ordered Ta0.75Nb0.25S2 (space group No. 166) by HSE06+D3(BJ) => DOS near EF (about ±0.4 eV) 0.355 states/eV per atom
InAl3N2As2 (space group No. 156) by revTPSS (remark: doubtful: it includes the strain energy of another functional's geometry) => formation energy from the elements -0.3 eV per atom
TaMoS3Se (space group No. 156) by HISS+SOC => DOS near EF (about ±0.2 eV) 0.222 states/eV per atom
infinite-layer SrCuO2 (space group P4/mmm), +2.4% uniaxial strain along [110] by HSE06 hybrid DFT => DOS near EF (about ±0.2 eV) 0.142 states/eV per atom